Relaxed structures from a DFT study of one Cl atom on free-standing monolayer h-BN with a Stone-Wales defect; the relaxed defect's two sides differ

They can include metastable forms, forms that only their symmetry keeps from distorting, and reference structures, such as a clean host or a free molecule. Many lattices were held, and may come from another functional. Learned potentials proposed many of the starting structures, and made any amorphous part.

A sheet (36 B, 1 Cl and 36 N atoms, net moment 1 μB), relaxed in r2SCAN+rVV10:
73
Lattice="14.9898 0 0 -7.4949 12.9816 0 0 0 14" pbc="T T F"
N 6.783 10.247 5.515
B 5.541 10.996 5.677
B 6.825 8.854 5.753
N 4.289 10.355 5.81
B 7.924 11.065 5.805
N 5.57 8.181 5.92
N 8.107 8.212 5.943
N 5.692 12.424 5.897
B 4.319 8.928 5.963
B 3.081 11.145 6.046
B 7.108 12.533 6.026
B 9.314 9 6.062
N -5.751 10.475 6.051
B 5.62 6.793 6.248
B 8.138 6.786 6.162
N 3.08 8.267 6.243
N 1.815 10.444 6.158
N 3.151 12.566 6.189
B 9.411 0.312 6.329
N 6.887 6.08 6.285
N 9.397 6.081 6.289
B 10.621 6.835 6.335
N -4.417 8.295 6.256
B 1.831 9.014 6.289
B 0.572 11.182 6.293
B -4.543 11.255 6.333
N 0.605 12.618 6.344
N 12.018 1.731 6.431
N 9.445 1.76 6.437
B 10.731 2.451 6.434
N 10.697 3.911 6.446
B 9.43 4.635 6.399
B -0.684 9.049 6.448
B -3.201 9.06 6.366
N -3.255 10.525 6.38
N -0.706 10.489 6.375
B -1.971 11.217 6.426
B 11.994 0.206 6.521
B 6.847 0.359 6.493
B 8.186 2.483 6.51
N 8.174 3.928 6.474
B 6.917 4.656 6.5
B 11.928 4.653 6.546
N -3.111 6.115 6.497
N -1.938 8.334 6.48
N 0.578 8.323 6.489
N -1.957 12.658 6.518
N 0.267 0.663 6.551
N 6.902 1.795 6.591
B 13.235 2.458 6.634
N 4.384 6.137 6.558
B -1.899 6.886 6.577
B 3.127 6.871 6.551
N -4.57 12.73 6.584
B 4.281 0.408 6.681
N -1.79 3.933 6.712
N 5.666 3.973 6.729
B 0.61 6.903 6.713
B 1.776 0.665 6.807
N -0.348 1.878 6.821
B 5.669 2.529 6.751
B 4.43 4.731 6.82
N -0.641 6.181 6.767
N 1.885 6.207 6.837
N 4.397 1.841 6.894
B -0.608 4.748 6.904
N 3.194 4.073 7.13
B 1.935 4.807 7.101
B 3.228 2.641 7.15
B 0.759 2.728 7.196
N 0.668 4.121 7.209
N 1.98 1.984 7.283
Cl 4.818 12.786 8.485

A sheet (36 B, 1 Cl and 36 N atoms, net moment 1 μB), relaxed in r2SCAN+rVV10:
73
Lattice="14.9898 0 0 -7.4949 12.9816 0 0 0 14" pbc="T T F"
N 6.794 10.254 5.361
B 5.551 10.995 5.465
B 6.836 8.856 5.582
N 4.3 10.349 5.584
B 7.937 11.076 5.649
N 5.674 12.438 5.629
N 5.58 8.178 5.719
B 4.331 8.917 5.746
N 8.114 8.215 5.772
B 3.098 11.129 5.799
B 7.097 12.55 5.829
B 11.972 0.267 5.902
B 9.323 9.011 5.889
N -5.74 10.482 5.883
N 3.173 12.578 5.897
B 5.623 6.783 6.03
B 8.142 6.787 5.974
N 3.091 8.26 6.016
N 1.837 10.444 5.954
B 9.405 0.32 6.076
N 6.891 6.075 6.078
N 9.402 6.079 6.101
B 10.627 6.837 6.142
N -4.408 8.293 6.066
B 1.845 9.005 6.07
B 0.586 11.176 6.078
N 0.622 12.615 6.123
N 12.023 1.714 6.166
N 9.447 1.759 6.185
B 10.723 2.455 6.203
N 10.699 3.905 6.249
B 9.428 4.635 6.2
B -0.669 9.04 6.223
B -3.185 9.056 6.158
N -3.231 10.513 6.172
N -0.684 10.481 6.158
B -1.955 11.211 6.211
B -4.517 11.265 6.172
B 6.848 0.353 6.27
B 8.175 2.483 6.277
N 8.175 3.924 6.26
B 6.912 4.649 6.281
B 11.93 4.652 6.341
N -3.105 6.109 6.291
N 4.385 6.121 6.312
B 3.133 6.856 6.306
N -1.921 8.323 6.255
N 0.593 8.315 6.258
N -1.94 12.65 6.298
N 0.237 0.683 6.387
N 6.904 1.789 6.363
B 13.252 2.461 6.407
B -1.886 6.878 6.353
N -4.532 12.709 6.436
B 4.278 0.391 6.487
B 5.656 2.516 6.535
N -1.789 3.92 6.504
N 5.665 3.962 6.495
N -0.63 6.168 6.529
B 0.623 6.891 6.47
N -0.343 1.883 6.623
B 4.422 4.71 6.57
N 1.892 6.195 6.584
N 4.398 1.828 6.71
B -0.59 4.736 6.682
N 3.189 4.053 6.876
B 1.942 4.793 6.857
B 1.751 0.519 7.021
B 3.211 2.61 6.979
B 0.791 2.715 7.045
N 0.677 4.114 6.989
N 1.978 1.969 7.232
Cl -6.311 12.573 8.638

A sheet (36 B, 1 Cl and 36 N atoms, net moment 1 μB), relaxed in r2SCAN+rVV10:
73
Lattice="14.9898 0 0 -7.4949 12.9816 0 0 0 14" pbc="T T F"
Cl 7.573 12.512 5.234
B 7.065 12.68 7.021
N 5.618 12.46 7.327
B 7.974 11.033 7.505
B 11.946 0.289 7.618
N 6.775 10.319 7.615
B 5.527 11.061 7.572
N -5.712 10.484 7.71
N 0.313 0.607 7.833
N 11.996 1.741 7.823
N 4.305 10.39 7.833
N 3.147 12.595 7.757
B 9.391 0.344 7.885
N 9.428 1.785 7.938
B 10.715 2.475 7.93
N 8.108 8.254 7.915
B 6.83 8.916 7.87
B 9.332 9.012 7.853
B 3.085 11.156 7.855
B -4.488 11.268 7.866
N 10.686 3.924 8.033
B 10.63 6.842 8.04
N -4.4 8.303 7.961
B -3.174 9.061 8.005
N -3.22 10.523 7.955
N 1.83 10.462 8.012
B -1.947 11.221 8.013
B 0.581 11.193 8.005
N 0.609 12.632 7.96
N -4.536 12.73 8.005
B 6.845 0.374 8.054
N 6.894 1.811 8.145
B 13.262 2.438 8.064
B 8.169 2.506 8.079
N 8.164 3.947 8.143
B 11.931 4.65 8.128
B 9.423 4.652 8.076
N -3.104 6.114 8.13
N 9.396 6.101 8.053
B 8.138 6.816 8.059
N 5.59 8.245 8.07
N -1.92 8.332 8.135
B 4.336 8.976 8.056
N -0.686 10.491 8.054
N -1.943 12.664 8.051
B 4.286 0.414 8.158
B 1.759 0.645 8.153
N -0.366 1.852 8.222
N -1.794 3.915 8.239
N 6.89 6.112 8.208
B -1.887 6.88 8.222
B -0.669 9.05 8.159
B 1.84 9.03 8.19
B 5.654 2.534 8.335
B 6.91 4.672 8.266
B 5.627 6.827 8.255
N 0.585 8.328 8.288
N 3.093 8.299 8.257
N 4.388 1.839 8.406
N 5.657 3.975 8.427
N -0.641 6.169 8.414
B -0.61 4.723 8.483
N 4.384 6.15 8.466
B 0.608 6.894 8.454
B 3.125 6.879 8.459
B 0.722 2.671 8.642
B 4.415 4.721 8.567
N 1.874 6.193 8.608
N 1.951 1.942 8.707
B 3.197 2.608 8.668
N 3.171 4.04 8.761
N 0.647 4.077 8.766
B 1.908 4.768 8.751

A sheet (36 B, 1 Cl and 36 N atoms, net moment 1 μB), relaxed in r2SCAN+rVV10:
73
Lattice="14.9898 0 0 -7.4949 12.9816 0 0 0 14" pbc="T T F"
Cl -1.081 2.487 5.494
N 6.777 10.249 6.731
B 5.536 11.003 6.858
B 6.821 8.855 6.969
N 4.287 10.352 6.998
B 7.92 11.07 6.985
N 5.673 12.438 7.021
N 5.568 8.182 7.135
N 8.103 8.217 7.151
B 4.318 8.924 7.17
N -5.753 10.482 7.241
B 3.084 11.136 7.213
B 7.102 12.547 7.167
B 11.958 0.288 7.261
B 9.313 9.004 7.26
N 3.158 12.576 7.29
B 13.295 2.485 7.361
B 8.137 6.787 7.358
N 1.822 10.447 7.379
B 9.4 0.325 7.466
N 11.996 1.715 7.472
B 10.73 2.454 7.547
N 6.884 6.081 7.481
N 9.394 6.083 7.471
B 5.617 6.79 7.452
B 10.621 6.836 7.523
N -4.42 8.3 7.45
N 3.08 8.266 7.46
B 1.831 9.011 7.509
B 0.574 11.181 7.495
B -4.538 11.254 7.521
N 0.609 12.619 7.527
N 9.438 1.761 7.567
N 8.17 3.929 7.639
N 10.693 3.911 7.579
B 9.432 4.634 7.559
B -3.199 9.059 7.559
N -3.253 10.525 7.57
N -0.702 10.489 7.578
B -1.968 11.215 7.619
B 6.847 0.36 7.673
N 0.286 0.649 7.74
B 8.18 2.488 7.663
B 6.915 4.656 7.68
B 11.935 4.651 7.683
N -3.115 6.119 7.681
N -1.938 8.336 7.678
N 0.579 8.323 7.704
B -0.684 9.046 7.655
N -1.952 12.657 7.707
N 6.901 1.795 7.76
N -1.793 3.941 7.807
N 4.38 6.133 7.755
B -1.901 6.883 7.769
B 3.122 6.864 7.753
N -4.559 12.726 7.78
B 4.289 0.407 7.874
B 5.667 2.529 7.929
N 5.664 3.97 7.91
B 0.604 6.897 7.914
B 1.792 0.655 8.008
N -0.328 1.835 8.003
B -0.625 4.736 8.045
B 4.425 4.725 8.005
N -0.645 6.18 7.965
N 1.88 6.199 8.027
N 4.4 1.838 8.085
B 3.23 2.634 8.347
N 3.189 4.065 8.311
B 1.926 4.794 8.271
B 0.769 2.715 8.393
N 0.661 4.103 8.362
N 1.987 1.972 8.506

A sheet (36 B, 1 Cl and 36 N atoms, net moment 1 μB), relaxed in r2SCAN+rVV10:
73
Lattice="14.9898 0 0 -7.4949 12.9816 0 0 0 14" pbc="T T F"
Cl -6.681 11.981 5.311
B 8.045 11.043 6.932
N 6.789 10.278 7.018
B 5.541 11.003 7.15
N 4.296 10.355 7.346
N 5.638 12.442 7.288
B 6.844 8.903 7.397
N -5.704 10.476 7.524
B 3.094 11.136 7.546
B 7.031 12.589 7.485
B 11.95 0.282 7.592
N 5.597 8.225 7.614
N 8.119 8.241 7.572
B 4.335 8.941 7.592
B 9.339 9.017 7.648
N 3.158 12.585 7.601
N 1.838 10.451 7.736
B 9.399 0.332 7.785
B 8.149 6.813 7.786
B -4.504 11.248 7.817
B 0.588 11.183 7.835
N 0.618 12.624 7.844
N 12.014 1.715 7.879
N 9.445 1.77 7.894
B 10.729 2.461 7.926
N 6.9 6.103 7.914
N 9.407 6.094 7.889
B 5.639 6.823 7.901
B 10.637 6.841 7.931
N -4.398 8.299 7.858
N 3.099 8.28 7.878
B 1.848 9.016 7.891
B -3.174 9.056 7.93
N -3.22 10.515 7.914
N -0.68 10.487 7.928
B 6.852 0.365 7.978
B 8.183 2.497 7.997
N 8.179 3.939 8.012
N 10.701 3.912 7.998
B 9.436 4.647 7.964
N -1.914 8.328 8.044
B -0.663 9.044 8.016
B -1.947 11.213 7.952
N -1.938 12.656 8.007
B 4.291 0.402 8.148
N 0.289 0.551 8.114
N 6.909 1.802 8.066
B 13.273 2.431 8.141
B 11.941 4.646 8.1
B 6.923 4.67 8.063
N -3.097 6.111 8.069
B -1.879 6.879 8.14
N 0.598 8.323 8.074
N -4.54 12.711 8.061
B 5.669 2.532 8.23
N -1.784 3.913 8.248
N 5.673 3.976 8.249
N 4.401 6.152 8.166
B 3.14 6.875 8.157
B 1.774 0.621 8.273
N 4.405 1.837 8.345
N -0.627 6.172 8.315
B 0.624 6.895 8.276
N -0.363 1.859 8.354
B -0.593 4.731 8.43
B 4.435 4.731 8.354
N 1.896 6.201 8.395
B 3.224 2.626 8.581
B 0.749 2.694 8.64
N 3.197 4.059 8.604
B 1.935 4.787 8.6
N 1.981 1.965 8.683
N 0.676 4.101 8.689

A sheet (36 B, 1 Cl and 36 N atoms, net moment 1 μB), relaxed in r2SCAN+rVV10:
73
Lattice="14.9898 0 0 -7.4949 12.9816 0 0 0 14" pbc="T T F"
N 3.17 4.038 5.23
N 0.646 4.075 5.232
B 1.907 4.766 5.24
N 1.95 1.941 5.295
B 3.196 2.606 5.328
B 0.721 2.67 5.36
B 4.415 4.719 5.418
N 1.873 6.192 5.376
B -0.611 4.721 5.515
N 4.385 6.15 5.512
B 0.608 6.893 5.532
B 3.125 6.879 5.519
N 4.387 1.838 5.591
N 5.657 3.974 5.561
N -0.641 6.168 5.578
B 5.654 2.534 5.658
B 6.91 4.671 5.721
B 5.628 6.827 5.724
N 0.585 8.328 5.695
N 3.093 8.299 5.72
B 4.286 0.413 5.84
B 1.759 0.644 5.85
N 6.894 1.81 5.85
N -0.366 1.851 5.784
N -1.794 3.914 5.762
N 8.164 3.946 5.85
N 6.891 6.111 5.775
B -1.887 6.879 5.772
B -0.669 9.049 5.829
B 1.841 9.03 5.79
B 6.844 0.374 5.942
B 13.261 2.438 5.939
B 8.168 2.506 5.916
B 11.931 4.649 5.871
B 9.423 4.651 5.919
N -3.104 6.114 5.866
N 9.396 6.101 5.939
B 8.138 6.816 5.929
N 5.59 8.245 5.91
N -1.92 8.331 5.857
B 4.336 8.976 5.923
N -0.686 10.491 5.936
N -1.943 12.663 5.945
N 10.686 3.923 5.966
B 10.63 6.841 5.955
N -4.4 8.302 6.034
B -3.174 9.06 5.99
N -3.22 10.522 6.041
N 1.83 10.461 5.973
B -1.947 11.22 5.981
B 0.581 11.192 5.984
N 0.609 12.632 6.034
N -4.536 12.729 5.996
B 9.39 0.343 6.111
N 9.427 1.784 6.06
B 10.714 2.474 6.07
N 8.108 8.254 6.073
B 6.83 8.916 6.116
B 9.332 9.011 6.141
B 3.085 11.155 6.133
B -4.488 11.267 6.133
N 0.313 0.606 6.173
N 11.995 1.74 6.18
N 4.306 10.389 6.152
N 3.146 12.594 6.237
N -5.713 10.483 6.287
B 11.945 0.288 6.382
N 6.775 10.317 6.376
B 5.526 11.059 6.419
B 7.974 11.031 6.492
N 5.617 12.459 6.673
B 7.064 12.678 6.982
Cl 7.57 12.506 8.77

A sheet (36 B, 1 Cl and 36 N atoms, net moment 1 μB), relaxed in r2SCAN+rVV10:
73
Lattice="14.9898 0 0 -7.4949 12.9816 0 0 0 14" pbc="T T F"
N -0.607 1.769 5.801
B 13.14 2.507 5.84
N 11.874 1.765 5.927
B 10.631 2.491 5.943
N 10.625 3.939 5.923
N 9.375 1.772 6.029
N -1.854 3.948 5.966
B 9.378 4.655 6.033
B 11.888 4.654 5.979
B 9.388 0.333 6.126
B 8.128 2.494 6.086
N 8.121 3.938 6.089
N -3.108 6.098 6.082
N 9.374 6.103 6.121
B 10.636 6.807 6.136
B 6.898 0.329 6.191
N 6.877 1.77 6.17
B 6.873 4.654 6.219
B -1.85 6.806 6.176
N -4.349 8.252 6.243
N -1.849 8.255 6.221
N 0.647 12.587 6.166
N 3.139 12.596 6.237
B 11.872 0.353 6.271
B 5.629 2.49 6.284
N 5.622 3.931 6.299
B -0.607 4.633 6.283
N -0.608 6.091 6.263
N 6.876 6.101 6.292
B 8.128 6.815 6.267
N 0.649 8.26 6.346
B -3.092 8.966 6.273
B -0.596 8.975 6.276
N -0.595 10.42 6.257
N 1.905 10.431 6.343
B -1.836 11.138 6.3
B 0.657 11.146 6.25
N -1.842 12.58 6.281
B 4.431 0.325 6.441
N 4.382 1.76 6.417
B 4.364 4.645 6.416
N 4.38 6.095 6.439
B 0.637 6.809 6.373
B 5.627 6.819 6.409
N 8.134 8.264 6.42
B 9.403 8.944 6.418
B 1.896 8.986 6.396
N -3.09 10.412 6.379
B 3.152 11.164 6.393
B 3.12 2.481 6.546
N 3.117 3.918 6.514
N 1.88 6.087 6.468
B 3.127 6.815 6.465
N 3.148 8.272 6.469
N 5.639 8.272 6.507
B 4.393 9.011 6.527
N 0.594 3.915 6.614
B 1.837 4.625 6.553
B 6.883 8.979 6.576
N 4.415 10.467 6.568
B -4.307 11.114 6.617
N -5.563 10.377 6.688
N -4.288 12.558 6.716
N 5.608 12.683 6.735
N 1.884 1.734 6.78
B 0.463 2.402 6.793
B 5.641 11.24 6.759
B 14.035 0.846 6.907
N 6.898 10.433 6.859
B 2.122 0.41 7.035
B 8.194 10.918 7.086
N -0.447 1.73 7.897
Cl -6.61 12.396 8.199

A sheet (36 B, 1 Cl and 36 N atoms, net moment 1 μB), relaxed in r2SCAN+rVV10:
73
Lattice="14.9898 0 0 -7.4949 12.9816 0 0 0 14" pbc="T T F"
B 6.914 0.342 5.494
B 9.406 0.341 5.53
N 6.898 1.784 5.503
N 9.399 1.783 5.497
B 8.155 2.504 5.486
N 8.148 3.949 5.494
N 10.649 3.947 5.491
B 9.403 4.664 5.483
B 11.901 4.663 5.519
N -3.088 6.109 5.468
N 9.398 6.114 5.498
B -1.835 6.821 5.507
B 10.654 6.82 5.488
N -4.335 8.267 5.539
N -1.836 8.27 5.492
B -3.081 8.984 5.542
B -0.583 8.989 5.515
N -0.586 10.434 5.497
B -1.827 11.155 5.545
B 0.669 11.157 5.516
N -1.833 12.599 5.543
N 0.659 12.599 5.478
B 5.655 2.507 5.605
B 10.657 2.5 5.569
N 5.65 3.947 5.617
N -1.845 3.954 5.645
B 6.903 4.668 5.565
N -0.587 6.103 5.586
N 6.901 6.113 5.617
B 0.659 6.825 5.616
B 8.15 6.828 5.604
N 0.663 8.27 5.565
B 1.912 8.996 5.621
N -3.085 10.434 5.621
N 1.915 10.436 5.597
B 4.442 0.346 5.712
N 4.402 1.782 5.736
B -0.594 4.658 5.708
B 4.402 4.667 5.696
N 1.906 6.101 5.691
N 4.405 6.11 5.691
B 3.154 6.832 5.693
B 5.653 6.834 5.698
N 3.163 8.279 5.695
N 8.151 8.276 5.736
B 9.415 8.96 5.711
B 3.162 11.164 5.72
N 3.145 12.6 5.658
N 11.886 1.79 5.76
N 3.153 3.941 5.801
B 1.892 4.656 5.794
N 5.657 8.279 5.805
B 4.407 9.013 5.801
B 11.866 0.34 5.914
B 3.16 2.512 5.905
B 13.133 2.532 5.905
N 0.65 3.927 5.876
B 6.898 8.987 5.908
N 4.417 10.453 5.888
B -4.304 11.138 5.858
N -5.555 10.399 5.95
N -4.289 12.591 5.951
N 1.919 1.785 6.23
B 0.591 2.499 6.194
N 6.908 10.425 6.234
B 5.625 11.219 6.204
N -0.663 1.854 6.339
B 2.13 0.41 6.38
B 8.204 10.93 6.381
N 5.555 12.626 6.351
B 13.75 0.718 7.188
Cl -6.551 12.436 7.462
N 13.593 0.822 8.532

A sheet (36 B, 1 Cl and 36 N atoms, net moment 1 μB), relaxed in r2SCAN+rVV10:
73
Lattice="14.9898 0 0 -7.4949 12.9816 0 0 0 14" pbc="T T F"
N 13.584 0.831 5.475
Cl -6.556 12.439 6.535
B 13.75 0.72 6.818
B 2.128 0.411 7.617
B 8.203 10.93 7.612
N -0.663 1.853 7.671
N 5.555 12.627 7.655
N 1.918 1.785 7.769
B 0.59 2.499 7.806
N 6.908 10.425 7.76
B 5.624 11.219 7.795
N -5.555 10.399 8.04
N -4.29 12.591 8.041
B 11.867 0.34 8.094
B 3.16 2.512 8.09
B 13.134 2.531 8.104
N 0.65 3.927 8.118
B 6.898 8.987 8.084
N 4.417 10.454 8.108
B -4.304 11.138 8.132
N 3.153 3.941 8.19
B 1.892 4.656 8.196
N 5.657 8.279 8.185
B 4.407 9.013 8.189
B 4.442 0.346 8.281
N 4.402 1.782 8.258
N 11.888 1.789 8.251
B -0.594 4.658 8.288
B 4.402 4.667 8.295
N 1.906 6.101 8.295
N 4.405 6.11 8.297
B 3.154 6.832 8.292
B 5.653 6.834 8.293
N 3.162 8.278 8.291
N 8.151 8.276 8.256
B 9.415 8.959 8.28
B 3.162 11.164 8.278
N 3.146 12.599 8.346
B 5.656 2.507 8.39
B 10.657 2.499 8.439
N 5.65 3.947 8.378
N -1.845 3.954 8.357
B 6.903 4.668 8.431
N -0.587 6.103 8.403
N 6.901 6.113 8.377
B 0.659 6.825 8.37
B 8.15 6.828 8.39
N 0.663 8.27 8.419
B -3.081 8.984 8.445
B 1.912 8.996 8.365
N -3.085 10.434 8.365
N 1.914 10.436 8.395
B -1.827 11.156 8.443
N -1.833 12.599 8.448
B 6.914 0.342 8.501
B 9.406 0.341 8.473
N 6.898 1.784 8.495
N 9.399 1.783 8.509
B 8.155 2.504 8.517
N 8.148 3.949 8.507
N 10.649 3.947 8.514
B 9.403 4.664 8.519
B 11.901 4.663 8.48
N -3.088 6.109 8.526
N 9.398 6.114 8.498
B -1.835 6.821 8.482
B 10.654 6.82 8.506
N -4.334 8.267 8.452
N -1.836 8.27 8.494
B -0.583 8.989 8.47
N -0.586 10.434 8.491
B 0.669 11.157 8.476
N 0.659 12.599 8.519

A sheet (36 B, 1 Cl and 36 N atoms, net moment 1 μB), relaxed in r2SCAN+rVV10:
73
Lattice="14.9898 0 0 -7.4949 12.9816 0 0 0 14" pbc="T T F"
Cl -0.622 1.809 5.696
N -0.626 1.802 8.246
B 14.364 0.339 8.261
B 1.873 0.36 8.285
B 4.371 0.36 8.286
B 6.869 0.36 8.282
B 9.367 0.36 8.279
B 11.865 0.36 8.278
N 1.875 1.804 8.29
N 4.372 1.803 8.288
N 6.869 1.803 8.282
N 9.367 1.803 8.282
N 11.864 1.803 8.285
B 0.642 2.535 8.262
B 3.125 2.525 8.288
B 5.621 2.524 8.286
B 8.118 2.524 8.284
B 10.613 2.525 8.284
B 13.097 2.535 8.259
N -1.877 3.967 8.292
N 0.625 3.967 8.294
N 3.123 3.967 8.29
N 5.62 3.966 8.29
N 8.118 3.966 8.289
N 10.616 3.966 8.289
B -0.626 4.688 8.289
B 1.875 4.69 8.293
B 4.372 4.688 8.292
B 6.869 4.687 8.292
B 9.366 4.688 8.292
B 11.863 4.69 8.293
N -3.125 6.13 8.3
N -0.626 6.128 8.294
N 1.873 6.13 8.297
N 4.371 6.13 8.297
N 6.869 6.13 8.299
N 9.367 6.13 8.3
B -1.875 6.851 8.297
B 0.624 6.851 8.295
B 3.122 6.851 8.297
B 5.62 6.851 8.299
B 8.118 6.851 8.301
B 10.616 6.851 8.301
N -4.373 8.293 8.304
N -1.875 8.293 8.299
N 0.623 8.293 8.296
N 3.122 8.293 8.297
N 5.62 8.293 8.3
N 8.118 8.293 8.304
B -3.124 9.014 8.299
B -0.626 9.014 8.295
B 1.873 9.015 8.293
B 4.371 9.014 8.296
B 6.869 9.013 8.3
B 9.368 9.014 8.303
N -5.622 10.456 8.301
N -3.125 10.457 8.295
N -0.626 10.457 8.291
N 1.873 10.457 8.288
N 4.371 10.456 8.292
N 6.869 10.456 8.295
B -4.373 11.178 8.294
B -1.875 11.178 8.29
B 0.623 11.178 8.285
B 3.122 11.178 8.285
B 5.619 11.175 8.291
B 8.119 11.174 8.295
N -6.872 12.618 8.292
N -4.375 12.621 8.289
N -1.875 12.621 8.285
N 0.624 12.621 8.28
N 3.123 12.621 8.279
N 5.62 12.618 8.289

A sheet (36 B, 1 Cl and 36 N atoms, net moment 1 μB), relaxed in r2SCAN+rVV10:
73
Lattice="14.9898 0 0 -7.4949 12.9816 0 0 0 14" pbc="T T F"
Cl -6.895 12.576 5.688
N -6.87 12.609 8.247
B 6.872 0.35 8.296
B 9.369 0.35 8.304
B 1.893 0.36 8.26
B 4.377 0.351 8.29
B 11.864 0.35 8.306
B 14.348 0.36 8.269
N -0.626 1.793 8.298
N 1.876 1.793 8.289
N 4.374 1.792 8.291
N 6.871 1.792 8.3
N 9.369 1.792 8.307
N 11.867 1.792 8.306
B 0.625 2.514 8.285
B 3.127 2.515 8.29
B 5.623 2.514 8.297
B 8.12 2.513 8.305
B 10.617 2.513 8.307
B 13.114 2.515 8.301
N -1.873 3.956 8.3
N 0.625 3.954 8.286
N 3.124 3.956 8.292
N 5.622 3.955 8.301
N 8.12 3.955 8.309
N 10.618 3.955 8.308
B -0.624 4.676 8.29
B 1.875 4.676 8.287
B 4.374 4.677 8.297
B 6.871 4.676 8.307
B 9.369 4.676 8.31
B 11.867 4.677 8.303
N -3.122 6.119 8.3
N -0.624 6.118 8.288
N 1.874 6.118 8.288
N 4.373 6.119 8.3
N 6.871 6.118 8.311
N 9.37 6.118 8.312
B -1.873 6.84 8.292
B 0.625 6.84 8.286
B 3.124 6.84 8.295
B 5.622 6.839 8.308
B 8.12 6.838 8.312
B 10.619 6.839 8.305
N -4.371 8.281 8.303
N -1.873 8.283 8.289
N 0.625 8.282 8.286
N 3.124 8.283 8.298
N 5.622 8.281 8.312
N 8.12 8.281 8.312
B -3.123 9.003 8.293
B -0.624 9.004 8.286
B 1.875 9.004 8.293
B 4.373 9.003 8.304
B 6.871 9 8.312
B 9.37 9 8.306
N -5.62 10.444 8.303
N -3.124 10.447 8.289
N -0.624 10.446 8.287
N 1.875 10.446 8.296
N 4.374 10.447 8.305
N 6.871 10.444 8.311
B 8.12 11.146 8.27
B -4.371 11.167 8.289
B -1.873 11.168 8.288
B 0.625 11.167 8.293
B 3.123 11.168 8.302
B 5.622 11.167 8.303
N -4.369 12.611 8.291
N -1.872 12.61 8.292
N 0.625 12.61 8.297
N 3.123 12.61 8.307
N 5.62 12.61 8.306
